Computed values

| crystal | space group | case | functional | remark | result |
|---|---|---|---|---|---|
| aminated monoclinic HfO2(001), with 3.8 bridging NH2 and 3.8 bridging OH per nm², then modified (NH2 replaced by Br: 0.9 per nm²) | - | recoil ejection of Br from the surface, primary knock-on atom Br, 0.19 Å deeper than the outermost atom, 1 Br–Hf bond to the slab, directed along the normal toward vacuum, 1.06 nm² cell, 0 K | r2SCAN+rVV10 on r2SCAN geometries | not checked against measurements | single-point removal energy of neutral Br with no geometry optimization 5.16 eV |
| hydroxyl-covered wurtzite-type ZnO(0001) bearing 5.6 bridge-bonded OH groups per square nanometer | - | F atom (bonded to C; one of 6 alike) of intact adsorbed hexafluoroacetylacetone (enol), surface concentration Γ = 0.92 nm⁻² | r2SCAN ΔSCF on r2SCAN+rVV10 geometries | its lab check passed, but had no case like this; the slab has an unscreened polarization field; the slab's own field lowers the top's lines by roughly 0.2 eV against the substrate's; a bond of the surface opens | BE(F 1s) relative to E<sub>vac</sub> of the surface prior to adsorption (single-line experimental calibration) 691.19 eV |
| PtAl2 | Fm-3m | dissolved Cr, rich limits set by the pure elements or spontaneous vacancies, ignoring other compounds | RPBE on r2SCAN geometries | the same calculation in r2SCAN missed its lab check | Q (V_Al mechanism, equilibrium, Pt-rich, from the most stable site) 1.70 eV; equilibrium activation energy for diffusion by the Al vacancy mechanism, relative to its most stable site (Al-rich limit) 3.33 eV |
| gaseous AlMe(O2CH) | - | name: (formato)(methyl)aluminium | binary-encounter-Bethe (BEB) theory on Hartree-Fock orbitals with an ωB97M-V threshold | this method missed its lab check | maximum total electron ionization cross section σ<sub>max</sub> 10.1 Å² |
| Si<sub>0.5</sub>Ge<sub>0.5</sub>(100)-(2×1) with one H on each dimer atom, then O added at 3.3 per nm² | - | recoil ejection of SiO2 from the surface, collective outward-normal kick to SiO<sub>2</sub> including bridging ligands, 1 Si-Ge, 1 Si-O and 2 O-Si surface bonds, Si 2.69 Å below the highest atom, 1.22 nm² cell, 0 K | DFT-r2SCAN | Bader's method divides the host's own bonds unreliably | QTAIM charge of the kicked Si atom prior to the kick 2.57 e; average Bader charge on the bonded Ge neighbours prior to recoil 0.02 e; average Bader charge on the bonded Si neighbours prior to recoil 1.71 e |
| the aqueous cleavage of the Si-Si bond of SiF3-SiH2CH3 (a cluster model of carbon-doped silicon) by HF2⁻ | - | 3 further explicit waters, etchant at 1 mol/L, associative path | ωB97M-V/C-PCM//B3LYP-D4 | this method missed its lab check | ΔG‡(25 °C, largest rise from reactants or any earlier minimum) 88.6 kJ mol⁻¹; log10(k<sub>Eyring</sub>/s⁻¹) per bond at 25 °C with 1 mol/L etchant -2.7 |
| vacant O site in amorphous In–Al–Zn oxide (In:Al:Zn = 3:1:2) | - | E<sub>F</sub> at the CBM, referenced to ½O<sub>2</sub> | DFT-HSE06 | a learned potential made the glass; not checked against measurements; some of its traps are shallow in r2SCAN, and may ionise in a larger cell | root-mean-square deviation of the formation energy from its site average, charge 0 0.83 eV |
| gallium(III) nitride | - | Sn substitutional on Ga paired with the F interstitial, charge +1, spin 1/2, about C1 symmetry, nucleus: Ga with 4 N at 1.95 to 1.96 Å, 2.68 Å from the atom with the most spin | DFT-HSE06 | the isotropic part lacks core polarization | A<sub>iso</sub>(⁶⁹Ga) -28.0 MHz; ⁶⁹Ga anisotropic hyperfine parameter b (A∥ = a + 2b) 0.75 MHz |